DFT results

Within r2SCAN+D3(BJ), CsK2YNb2O8 (P-3m1) is found to have a static dielectric constant κ of 9.8.